DFT results

formula & theory & remark & activation barrier relative to the adsorbed reactant [eV] \\
\hline
surface reaction NHN(ads) → NH(ads) + N(ads) on ε-TaN(10$\bar{1}$1) with N termination & r2SCAN+rVV10//rev-vdW-DF2 & the same calculation in rev-vdW-DF2 missed its lab check & 0.91 \\
Al(CH$_3$)$_2$(a) → Al(CH$_3$)(a) + CH$_3$(a) at the Al-terminated RuAl(100) surface & r2SCAN+rVV10//rev-vdW-DF2 & the same calculation in rev-vdW-DF2 missed its lab check & 0.93 \\
breakdown of CHC(C)O already adsorbed on rhodium (211) into CCO* and CH* & optB88-vdW//rev-vdW-DF2 & the same calculation in rev-vdW-DF2 missed its lab check & 1.03 \\
loss of one H atom from adsorbed CH$_3$ to the N/Ti-terminated TiN(100) surface, leaving CH$_2$* and H* & r2SCAN+rVV10//rev-vdW-DF2 & the same calculation in rev-vdW-DF2 missed its lab check; a much lower path may exist & 2.33 \\